Computed values

Within DD-PBE0 on HSE06 geometries, gold on the hafnium site in monoclinic HfO₂ [P2₁/c, no. 14] (charge 0, spin 1/2, about C1 symmetry, nucleus: O with 1 Au at 1.98 Å and 2 Hf at 2.09 to 2.13 Å, 2.77 Å from the atom with the most spin) (remark: this charge is never the stable one) is found to have an isotropic ¹⁷O hyperfine coupling a of -5.47 MHz, an axial ¹⁷O hyperfine coupling b (A∥ = a + 2b) of -3.41 MHz, a quadrupole coupling eQVzz/h of ¹⁷O of -7.34 MHz and a net spin on the atom (in its Voronoi cell) of 0.018 electrons.
Aluminum on the silicon site paired with carbon on the silicon site in α-quartz SiO₂ [P3₂21, no. 154] (charge 0, spin 1/2, about C1 symmetry, nucleus: O with 1 Si at 1.66 Å, with the most spin) was studied in PBEsol on HSE06 geometries, where its isotropic ¹⁷O hyperfine coupling a equals -21.2 MHz, its axial ¹⁷O hyperfine coupling b (A∥ = a + 2b) equals -119 MHz, its quadrupole coupling eQVzz/h of ¹⁷O equals -13.6 MHz and its net spin on the atom (in its Voronoi cell) equals 0.824 electrons.